Simulation summary

| Formula | Space group | System | Method | Remark | Result |
|---|---|---|---|---|---|
| hexagonal AgPt | P-6m2 | (11-20) face, thickness t = 8.4 Å | PET-OMat-S (machine-learned potential) | - | surface energy γ 1.4 J/m² |
| monoclinic W₆Ta | C2/m | (001) face, thickness t = 21.1 Å | DFT-PBEsol | - | average DOS within approximately ±0.2 eV of the Fermi level 0.504 states/eV per atom |
| orthorhombic BiSbS₂I₂ | Pmc2₁ | 2D slab, 2-layer-thick film | PBE+D3(BJ) | - | electron affinity χ 4.6 eV |
| rhombohedral ordered Sr₀.₅Ca₀.₅Br₂ | R-3m | neutral vacancy on the Ca sublattice (V_{Ca}), calculated in a cell of 24 atoms | DFT-PBEsol | - | total magnetic moment per cell 0.000 Bohr magnetons; maximum spin magnetic moment on a single atom 0.000 Bohr magnetons |
| tetragonal PaYO₄ | I4₁/amd | - | HSEsol | - | computed largest gap near EF 4.672 eV; computed electronic gap between occupied and empty levels 4.672 eV |
| tetragonal lanthanum aluminate (LaAlO₃) | I4/mcm | (100) face, thickness t = 5.4 Å | DFT-PBE | - | ionisation energy 5.6 eV |
| orthorhombic HgPdCs₂I₅Cl | Fmm2 | - | DFT-PBE | - | V/N 43 Å³ per atom |
| monoclinic ordered Sn₀.₅Ge₀.₅Sb₂Te₄ | Cm | - | HSE06@PBE | doubtful: the step to a band edge, which was taken from another method's bands, may not hold here | computed electronic band gap 0.2 eV |